Computed values

compound; space group; case; method; remark; result
tetragonal TaNi2Si2; I4/mmm; at 10 GPa; SCAN; -; mean density of states in a window of roughly ±0.2 eV centred on E_F 0.478 states/eV per atom
MnCo3Ga4; P4/mmm; +3% uniaxial strain along [001]; LDA (VWN); -; "mean density of states in a window of roughly ±0.2 eV centred on E_F 0.556 states/eV per atom; spin polarization ratio near the Fermi energy -0.03 %; max. atomic spin moment m_s 2.505 μ_B"
orthorhombic Y2RuNiZn; Imm2; -; r2SCAN+rVV10; -; mean density of states in a window of roughly ±0.2 eV centred on E_F 0.620 states/eV per atom
Ta2WRu3; Amm2; -; DFT (r2SCAN); -; "mean density of states in a window of roughly ±0.2 eV centred on E_F 0.730 states/eV per atom; polarization-averaged intraband plasma energy 5.957 eV; ρ_0λ averaged over transport directions 7.912 10⁻¹⁶ Ω m²"
orthorhombic PtCu; Pmmn; using the PtPd cell parameters; DFT-PBEsol; -; "mean density of states in a window of roughly ±0.2 eV centred on E_F 0.963 states/eV per atom; mean carrier speed at the Fermi energy 3.292 10⁵ m/s"
delta-Pd2Al3; P-3m1; +2% biaxial strain in the (11-20) plane; SCAN; -; "mean density of states in a window of roughly ±0.2 eV centred on E_F 0.219 states/eV per atom; average in-plane stress (σ_xx + σ_yy)/2 (tensile > 0) 5.120 GPa"
tetragonal La2Ni3P4; P-4m2; -; OFR2; -; mean density of states in a window of roughly ±0.2 eV centred on E_F 0.408 states/eV per atom
BeZnSnPbBi4; I-4; -; DFT (r2SCAN); -; mean density of states in a window of roughly ±0.2 eV centred on E_F 0.130 states/eV per atom
monoclinic Ta5Pt; C2/m; -; DFT-PBEsol; -; mean density of states in a window of roughly ±0.2 eV centred on E_F 0.655 states/eV per atom
Cd2Zn; C2/m; -; optB86b-vdW; -; mean density of states in a window of roughly ±0.2 eV centred on E_F 0.304 states/eV per atom
cubic TiTaMoAl; F-43m; -; HSE03; doubtful: the average over energy may be far from the value at the Fermi level itself, and can even change the other way; mean density of states in a window of roughly ±0.2 eV centred on E_F 0.183 states/eV per atom
hexagonal YTi3; P6_3/mmc; using the YZr3 cell parameters; r2SCAN+SOC; -; mean density of states in a window of roughly ±0.2 eV centred on E_F 1.724 states/eV per atom
tetragonal BaCa4Cd; P4/mmm; biaxially strained by +3% in the (001) plane, cell otherwise fixed; hybrid DFT (HSE06); -; "mean density of states in a window of roughly ±0.2 eV centred on E_F 0.948 states/eV per atom; E(ε) − E(0) 8.353 meV atom⁻¹; average in-plane stress (σ_xx + σ_yy)/2 (tensile > 0) 0.969 GPa"
orthorhombic Cu2Al; Cmcm; -; DFT (r2SCAN); -; "mean density of states in a window of roughly ±0.2 eV centred on E_F 0.273 states/eV per atom; polarization-averaged intraband plasma energy 7.844 eV; ρ_0λ averaged over transport directions 8.484 10⁻¹⁶ Ω m²"
CoNiCuSn2; P3m1; +1% biaxial strain in the (11-20) plane; DFT-PBEsol; -; "mean density of states in a window of roughly ±0.2 eV centred on E_F 0.575 states/eV per atom; E(ε) − E(0) 2.155 meV atom⁻¹; average in-plane stress (σ_xx + σ_yy)/2 (tensile > 0) 2.190 GPa"
orthorhombic TaMo5; Cmmm; -; DFT-PBEsol; -; "mean density of states in a window of roughly ±0.2 eV centred on E_F 0.516 states/eV per atom; polarization-averaged intraband plasma energy 7.199 eV; ρ_0λ averaged over transport directions 7.947 10⁻¹⁶ Ω m²"
orthorhombic TaW5; Cmmm; [001] axis strained uniaxially by -2.4%; r2SCAN+D3(BJ); -; "mean density of states in a window of roughly ±0.2 eV centred on E_F 0.333 states/eV per atom; E(ε) − E(0) 10.83 meV atom⁻¹; stress along the uniaxial loading direction (positive for tension) -9.121 GPa"
tetragonal ZrAuAl5; P4/mmm; -; DFT-PBEsol; -; mean density of states in a window of roughly ±0.2 eV centred on E_F 0.439 states/eV per atom
trigonal B4N2PAs; P3m1; at 6 GPa; rSCAN; -; mean density of states in a window of roughly ±0.2 eV centred on E_F 0.059 states/eV per atom
Pb2VO4; I4/mmm; -; optB86b-vdW; -; "mean density of states in a window of roughly ±0.2 eV centred on E_F 0.317 states/eV per atom; spin polarization ratio near the Fermi energy 86.77 %; max. atomic spin moment m_s 0.930 μ_B"
HfV3C2N2; Pmmm; -; DFT-PBEsol; -; "mean density of states in a window of roughly ±0.2 eV centred on E_F 0.587 states/eV per atom; polycrystalline shear modulus in the Voigt-Reuss-Hill approximation 180.1 GPa; polycrystalline Young's modulus (Hill) 445.9 GPa; VRH Poisson's ratio 0.238; longitudinal wave velocity of the polycrystalline aggregate 7.924 km/s; v_t (polycrystal) 4.646 km/s"
cubic LuNi; Pm-3m; -; hybrid DFT (HSE06); -; "mean density of states in a window of roughly ±0.2 eV centred on E_F 0.455 states/eV per atom; mean carrier speed at the Fermi energy 9.172 10⁵ m/s"
cubic Ni2As; Fm-3m; -; DFT (r2SCAN); -; "mean density of states in a window of roughly ±0.2 eV centred on E_F 0.848 states/eV per atom; mean carrier speed at the Fermi energy 4.458 10⁵ m/s; polarization-averaged intraband plasma energy 6.303 eV; ρ_0λ averaged over transport directions 6.403 10⁻¹⁶ Ω m²"
monoclinic Ta2NbC2; C2/c; -; DFT-PBEsol; -; "mean density of states in a window of roughly ±0.2 eV centred on E_F 0.364 states/eV per atom; polycrystalline shear modulus in the Voigt-Reuss-Hill approximation 148.8 GPa; polycrystalline Young's modulus (Hill) 374.5 GPa; VRH Poisson's ratio 0.258; longitudinal wave velocity of the polycrystalline aggregate 6.047 km/s; v_t (polycrystal) 3.452 km/s"
cubic FeGa; Pm-3m; -; hybrid DFT (HSE06); -; "mean density of states in a window of roughly ±0.2 eV centred on E_F 0.652 states/eV per atom; spin polarization ratio near the Fermi energy -63.08 %"
cubic MgLaCuZn; F-43m; -; rev-vdW-DF2; -; "mean density of states in a window of roughly ±0.2 eV centred on E_F 0.481 states/eV per atom; mean carrier speed at the Fermi energy 4.512 10⁵ m/s"
tetragonal Y4RuCu3; P4/mmm; -; DFT-PBEsol; -; "mean density of states in a window of roughly ±0.2 eV centred on E_F 0.654 states/eV per atom; polycrystalline shear modulus in the Voigt-Reuss-Hill approximation 39.40 GPa; polycrystalline Young's modulus (Hill) 102.6 GPa; single-crystal elastic constant C11 146.6 GPa; single-crystal elastic constant C12 57.39 GPa; single-crystal elastic constant C13 60.39 GPa"
InBNAs; R3m; +3% shear strain between [1-100] and [0001]; OFR2; -; "mean density of states in a window of roughly ±0.2 eV centred on E_F 0.035 states/eV per atom; E(ε) − E(0) 1.892 meV atom⁻¹; τ 1.319 GPa"
hexagonal CuAgBi; P6_3mc; -; WC; -; mean density of states in a window of roughly ±0.2 eV centred on E_F 0.430 states/eV per atom
orthorhombic WNb2C3; Amm2; using the WMo2C3 cell parameters; hybrid DFT (HSE06); -; mean density of states in a window of roughly ±0.2 eV centred on E_F 0.410 states/eV per atom
orthorhombic TaRh2; Cmmm; biaxially strained by -0.8% in the (001) plane; HSEsol+SOC; -; "mean density of states in a window of roughly ±0.2 eV centred on E_F 0.313 states/eV per atom; E(ε) − E(0) 2.709 meV atom⁻¹; average in-plane stress (σ_xx + σ_yy)/2 (tensile > 0) -3.747 GPa"
IrRhZnGa; F-43m; +3% biaxial strain in the (110) plane; DFT (r2SCAN); -; "mean density of states in a window of roughly ±0.2 eV centred on E_F 0.251 states/eV per atom; mean carrier speed at the Fermi energy 8.988 10⁵ m/s; E(ε) − E(0) 26.31 meV atom⁻¹; average in-plane stress (σ_xx + σ_yy)/2 (tensile > 0) 9.677 GPa"